Computed values

1. clean (111) surface of copper, C atom (in a molecule with no bond to the surface; bonded to 2 H, N and C; one of 3 alike) of intact adsorbed NEt3, at a coverage of 1.14/nm²: r2SCAN on r2SCAN+rVV10 geometries (remark: a charge-transfer final state, so the main line may lie higher) Bader charge of C (with the core hole, counting its charge) -0.76 e, adsorbate's gain of Bader electrons with the core hole (which overstates the charge transfer) 0.45
2. clean (111) surface of palladium, C atom (bonded to H, 2 C and Ru; C-C 1.43 to 1.44 Å, C-Ru 2.17 Å; one of 3 alike) of intact adsorbed Ru(EtCp)2, at a coverage of 0.95/nm²: r2SCAN on r2SCAN+rVV10 geometries (remark: partly dissociated, with a bond stretched by over 18%) Bader charge of C (ground state) -0.07 e, Bader charge of C (with the core hole, counting its charge) -1.21 e, adsorbate's gain of Bader electrons with the core hole (which overstates the charge transfer) 0.82, range of the initial-state C 1s shifts over the like atoms (highest less lowest) 0.07 eV
3. bare wurtzite ZnO(10-10), C atom (bonded to 2 H, C and S) of intact adsorbed EtSH, coverage 0.75 per nm²: r2SCAN on r2SCAN+rVV10 geometries (remark: at best metastable, as a reacted form is lower) Bader charge of C (ground state) -0.07 e, Bader charge of C (with the core hole, counting its charge) -1.08 e, adsorbate's gain of Bader electrons with the core hole (which overstates the charge transfer) 0.18
4. clean Cu2O(111) surface, C atom (in C5H8N2; bonded to 2 N, and to O of the surface) of reacted 1,3-dimethylimidazol-2-ylidene (turned into C5H8N2O (with O from the slab, with no bond to the surface)), at a coverage of 0.81/nm²: r2SCAN on r2SCAN+rVV10 geometries (remark: another termination may be more stable; the surface is metastable, as it has a lower form; includes a rearrangement of the slab; other products may be lower; less sure, as electrons probably drifted into a level that the hole pulls down) Bader charge of C (with the core hole, counting its charge) 0.46 e, adsorbate's gain of Bader electrons with the core hole (which overstates the charge transfer) 0.90
5. clean (0001) surface of ruthenium, C atom (bonded to O and 2 C; one of 3 alike) of intact adsorbed Ru(acac)3, at a coverage of 0.63/nm²: r2SCAN on r2SCAN+rVV10 geometries (remark: partly dissociated, with a bond stretched by over 18%) Bader charge of C (ground state) 0.72 e, Bader charge of C (with the core hole, counting its charge) -0.46 e, adsorbate's gain of Bader electrons with the core hole (which overstates the charge transfer) 0.93, range of the initial-state C 1s shifts over the like atoms (highest less lowest) 0.17 eV
6. adsorbate-free (100) surface of Si0.5Ge0.5 with p(2×2)-ordered tilted dimers, C atom (in C8H13Pt; bonded to H, 2 C and Pt) of reacted Pt(MeCp)Me3 (split into C8H13Pt (on Ge and Si) and CH3 (on Si)), at a coverage of 0.82/nm²: r2SCAN on r2SCAN+rVV10 geometries (remark: one random arrangement of the alloy; other products may be lower; less sure, as electrons probably drifted into a level that the hole pulls down) Bader charge of C (with the core hole, counting its charge) -1.18 e, adsorbate's gain of Bader electrons with the core hole (which overstates the charge transfer) 0.32
7. a-InGaZnO4 (6.9 OH/nm²), C atom (in C8H19N2Ta; bonded to 3 H and C; one of 5 alike) of the adsorbed product of the step O-H* + O-Ta(NtBu)(NEt2)2* → (O)2Ta(NtBu)(NEt2)* + HNEt2 (earlier: Ta(NtBu)(NEt2)3 binds at O-H and loses NEt2 as HNEt2), at a coverage of 0.86/nm²: r2SCAN on r2SCAN+rVV10 geometries (remark: one small patch, and a learned potential made the glass; the surface is metastable, as it has a lower form; the product may have lower forms) Bader charge of C (ground state) 0.00 e, Bader charge of C (with the core hole, counting its charge) -1.09 e, adsorbate's gain of Bader electrons with the core hole (which overstates the charge transfer) 0.13, range of the initial-state C 1s shifts over the like atoms (highest less lowest) 0.17 eV
8. (101)-oriented α-cristobalite SiO2 with a single-silanol surface concentration of 4.9 × 10¹⁴ cm⁻², C atom (in a molecule with no bond to the surface; bonded to 3 H and Ga) of intact adsorbed GaMe, at a coverage of 0.61/nm²: r2SCAN on r2SCAN+rVV10 geometries (remark: at best metastable, as a reacted form is lower) Bader charge of C (ground state) -0.43 e, Bader charge of C (with the core hole, counting its charge) -1.19 e, adsorbate's gain of Bader electrons with the core hole (which overstates the charge transfer) 0.14
9. bare Mo(110), C atom (bonded to 2 H, N and C; one of 4 alike) of intact adsorbed Zr(NEtMe)4, coverage 0.65 per nm²: r2SCAN on r2SCAN+rVV10 geometries Bader charge of C (ground state) 0.33 e, Bader charge of C (with the core hole, counting its charge) -0.76 e, adsorbate's gain of Bader electrons with the core hole (which overstates the charge transfer) 0.57, range of the initial-state C 1s shifts over the like atoms (highest less lowest) 0.46 eV
10. pristine (010) facet of β-phase Ga2O3, C atom (in C4F5; bonded to F and 2 C, and to O of the surface) of reacted hexafluorobutadiene (split into F (on Ga) and C4F5 (on Ga and O)), at a coverage of 0.73/nm²: r2SCAN on r2SCAN+rVV10 geometries (remark: the surface is metastable, as it has a lower form; other products may be lower) Bader charge of C (ground state) 1.24 e, Bader charge of C (with the core hole, counting its charge) 0.23 e, adsorbate's gain of Bader electrons with the core hole (which overstates the charge transfer) 0.89
11. clean (0001) surface of cobalt, C atom (in CH2O; bonded to 2 H and O, and to Co of the surface) of the adsorbed product of the step OMe* → H2C=O* + H* (earlier: OMe is adsorbed alone), at a coverage of 1.19/nm²: r2SCAN on r2SCAN+rVV10 geometries (remark: the product may have lower forms) Bader charge of C (ground state) 0.37 e, Bader charge of C (with the core hole, counting its charge) -0.55 e, adsorbate's gain of Bader electrons with the core hole (which overstates the charge transfer) 0.89
12. clean (111) surface of aluminum, C atom (in C6H5CoO; bonded to H, 2 C and Co; one of 5 alike) of the adsorbed product of the step CoCp(CO)2 → Co(C5H5)(CO)* + CO*, at a coverage of 0.91/nm²: r2SCAN on r2SCAN+rVV10 geometries (remark: the product may have lower forms) Bader charge of C (ground state) -0.16 e, range of the initial-state C 1s shifts over the like atoms (highest less lowest) 0.13 eV
13. fluorinated monoclinic HfO2(001) with 7.6 × 10¹⁴ bridging F atoms/cm², C atom (bonded to 2 H, C and S) of intact adsorbed EtSH, at a coverage of 0.95/nm²: r2SCAN on r2SCAN+rVV10 geometries (remark: one of several forms of this termination; the surface is metastable, as it has a lower form) Bader charge of C (ground state) -0.05 e, Bader charge of C (with the core hole, counting its charge) -1.07 e, adsorbate's gain of Bader electrons with the core hole (which overstates the charge transfer) 0.13
14. AlN(10-10) with one OH on each surface Al atom and one H on each surface N atom, C atom (bonded to 3 H and In; one of 3 alike) of intact adsorbed InMe3, at a coverage of 1.08/nm²: r2SCAN on r2SCAN+rVV10 geometries (remark: the surface is metastable, as it has a lower form) Bader charge of C (ground state) -0.39 e, Bader charge of C (with the core hole, counting its charge) -1.19 e, adsorbate's gain of Bader electrons with the core hole (which overstates the charge transfer) 0.07, range of the initial-state C 1s shifts over the like atoms (highest less lowest) 0.31 eV
15. a-Al2O3 (7.2 OH/nm²), C atom (bonded to H and 2 C) of intact adsorbed 2,2,6,6-tetramethyl-3,5-heptanedione (enol), at a coverage of 0.45/nm²: r2SCAN on r2SCAN+rVV10 geometries (remark: one small patch, and a learned potential made the glass; the surface is metastable, as it has a lower form) Bader charge of C (ground state) 0.02 e, Bader charge of C (with the core hole, counting its charge) -1.28 e, adsorbate's gain of Bader electrons with the core hole (which overstates the charge transfer) 0.09
16. hydroxylated cubic bixbyite Y2O3(111) (3.1 bridging OH/nm²), C atom (in C5HF6O2; bonded to H and 2 C) of reacted hexafluoroacetylacetone (enol) (split into C5HF6O2 (on Y) and H (on O)), at a coverage of 0.52/nm²: r2SCAN on r2SCAN+rVV10 geometries (remark: other products may be lower) Bader charge of C (ground state) 0.04 e
17. Ir(111)-(2×2) with 0.25 ML of O in fcc sites, C atom (in C7H9Ru; bonded to H, 2 C and Ru; one of 4 alike) of the adsorbed product of the step Ru(EtCp)2 → Ru(EtCp)* + EtCp*, at a coverage of 0.98/nm²: r2SCAN on r2SCAN+rVV10 geometries (remark: the product may have lower forms) Bader charge of C (ground state) -0.11 e, Bader charge of C (with the core hole, counting its charge) -1.24 e, adsorbate's gain of Bader electrons with the core hole (which overstates the charge transfer) 0.84, range of the initial-state C 1s shifts over the like atoms (highest less lowest) 0.15 eV
18. clean hexagonal 4H-SiC(11-20), C atom (bonded to H and 2 C, and to Si of the surface) of intact adsorbed pyridine, at a coverage of 0.93/nm²: r2SCAN on r2SCAN+rVV10 geometries Bader charge of C (ground state) -0.63 e, Bader charge of C (with the core hole, counting its charge) -1.35 e, adsorbate's gain of Bader electrons with the core hole (which overstates the charge transfer) 0.42
19. W(110) surface with a 1/2 ML (2×1) oxygen overlayer in threefold sites, C atom (in C2H6N; bonded to 3 H and N; one of 2 alike) of the adsorbed product of the step Hf(NMe2)4 → Hf(NMe2)3* + NMe2*, at a coverage of 0.88/nm²: r2SCAN on r2SCAN+rVV10 geometries (remark: the product may have lower forms) Bader charge of C (ground state) 0.32 e, Bader charge of C (with the core hole, counting its charge) -0.78 e, adsorbate's gain of Bader electrons with the core hole (which overstates the charge transfer) 0.50, range of the initial-state C 1s shifts over the like atoms (highest less lowest) 0.17 eV
20. clean m-ZrO2(-111), C atom (bonded to O and 2 C, and to O of the surface) of intact adsorbed acetone, at a coverage of 0.75/nm²: r2SCAN on r2SCAN+rVV10 geometries (remark: a bond of the surface opens) Bader charge of C (ground state) 1.05 e, Bader charge of C (with the core hole, counting its charge) -0.06 e, adsorbate's gain of Bader electrons with the core hole (which overstates the charge transfer) 0.65
21. hydroxylated hexagonal La2O3(0001) surface at a coverage of 10.0 OH nm⁻², C atom (in C12H29N3Ta; bonded to 2 H, N and C; 4.0 Å above the adsorbate-free surface's top heavy atom) of the adsorbed product of the step O-H* + Ta(NtBu)(NEt2)3 → O-Ta(NtBu)(NEt2)2* + HNEt2, at a coverage of 0.83/nm²: r2SCAN on r2SCAN+rVV10 geometries (remark: one of several forms of this termination; the surface is metastable, as it has a lower form; the product may have lower forms; a little less sure, as it converged slowly) Bader charge of C (with the core hole, counting its charge) -0.74 e, adsorbate's gain of Bader electrons with the core hole (which overstates the charge transfer) 0.15
22. bare Ge(100), with buckled dimers (p(2×2)), C atom (in C4H10AlO; bonded to 3 H and C; one of 2 alike) of the adsorbed product of the step AlMe2(OiPr) → AlMe(OiPr)* + Me*, coverage 0.78 per nm²: r2SCAN on r2SCAN+rVV10 geometries (remark: the product may have lower forms) Bader charge of C (ground state) 0.01 e, Bader charge of C (with the core hole, counting its charge) -1.13 e, adsorbate's gain of Bader electrons with the core hole (which overstates the charge transfer) 0.18, range of the initial-state C 1s shifts over the like atoms (highest less lowest) 0.30 eV
23. bare C54-TiSi2(001), C atom (bonded to 3 H and C; one of 4 alike) of intact adsorbed Si(OEt)4, coverage 0.64 per nm²: r2SCAN on r2SCAN+rVV10 geometries (remark: the thin slab distorts; the surface is metastable, as it has a lower form) Bader charge of C (ground state) 0.08 e, Bader charge of C (with the core hole, counting its charge) -1.10 e, adsorbate's gain of Bader electrons with the core hole (which overstates the charge transfer) 0.42, range of the initial-state C 1s shifts over the like atoms (highest less lowest) 0.17 eV
24. clean GaAs(110) surface, C atom (bonded to H, O and 2 C) of intact adsorbed iPrOH, at a coverage of 0.74/nm²: r2SCAN on r2SCAN+rVV10 geometries Bader charge of C (ground state) 0.40 e, Bader charge of C (with the core hole, counting its charge) -0.62 e, adsorbate's gain of Bader electrons with the core hole (which overstates the charge transfer) 0.17
25. bare anatase-phase TiO2 (101) substrate, C atom (bonded to H, O and 2 C) of intact adsorbed iPrOH, at a coverage of 0.86/nm²: r2SCAN on r2SCAN+rVV10 geometries Bader charge of C (ground state) 0.41 e, Bader charge of C (with the core hole, counting its charge) -0.59 e, adsorbate's gain of Bader electrons with the core hole (which overstates the charge transfer) 0.11
26. structurally distorted (100)-oriented cubic TaN with a bare surface, C atom (bonded to 3 H and N; one of 8 alike) of intact adsorbed Hf(NMe2)4, at a coverage of 0.65/nm²: r2SCAN on r2SCAN+rVV10 geometries (remark: the thin slab distorts; the surface is metastable, as it has a lower form; the hole is probably overscreened in this small cell; a charge-transfer final state, so the main line may lie higher) Bader charge of C (with the core hole, counting its charge) -0.78 e, adsorbate's gain of Bader electrons with the core hole (which overstates the charge transfer) 0.79
27. β-Si3N4(0001) (6.0 NH2/nm², 6.0 NH/nm²), C atom (in C5CrO5; bonded to O and Cr; one of 5 alike) of the adsorbed product of the step Cr(CO)6 → Cr(CO)5* + CO, at a coverage of 0.67/nm²: r2SCAN on r2SCAN+rVV10 geometries (remark: the product may have lower forms; less sure, as electrons probably drifted into a level that the hole pulls down) Bader charge of C (with the core hole, counting its charge) 0.34 e, adsorbate's gain of Bader electrons with the core hole (which overstates the charge transfer) 0.15
28. bare NiAl(110), C atom (bonded to 2 H, N and C) of intact adsorbed EtNH2, coverage 1.08 per nm²: r2SCAN on r2SCAN+rVV10 geometries Bader charge of C (ground state) 0.31 e
29. clean (111) surface of platinum, C atom (bonded to H, N and C, and to Pt of the surface; one of 2 alike) of intact adsorbed pyridine, at a coverage of 0.94/nm²: r2SCAN on r2SCAN+rVV10 geometries Bader charge of C (ground state) 0.40 e, Bader charge of C (with the core hole, counting its charge) -0.75 e, adsorbate's gain of Bader electrons with the core hole (which overstates the charge transfer) 0.86
30. additional C atom in a-Ta75Si25, one periodic cell, energetically preferred site, d(Ta) = 2.15, 2.16, 2.17, 2.18, 2.28, 2.36 Å: r2SCAN (remark: a most stable site has a host atom moved to another place, and a lower one may have been missed; a learned potential made the glass) Bader charge of C -1.88 e, rough partial volume of C 3.5 Å³, largest displacement of a host atom (one of Si) 1.77 Å
31. clean Si(100)-p(2×2) with buckled dimers, C atom (bonded to 3 C) of intact adsorbed Pt(MeCp)Me3, at a coverage of 0.85/nm²: r2SCAN on r2SCAN+rVV10 geometries (remark: partly dissociated, with a bond stretched by over 18%; at best metastable, as a reacted form is lower) Bader charge of C (ground state) 0.04 e
32. additional C atom in a-Ti35Si22N43, in one cell, at the most stable site, with nearby atoms Si 1.88, Ti 2.04, Ti 2.05, Ti 2.22, Ti 2.22 Å away: r2SCAN (remark: a most stable site has a host atom moved to another place, and a lower one may have been missed; a learned potential made the glass) Bader charge of C -2.03 e, rough partial volume of C 10.0 Å³, change in the cell's magnetic moment on adding C -1.06 μB, largest displacement of a host atom (one of N) 4.28 Å